CaCo<sub>4</sub>O<sub>5</sub> (space group No. 33) by r2SCAN+U → theoretical bandgap energy 1.58 eV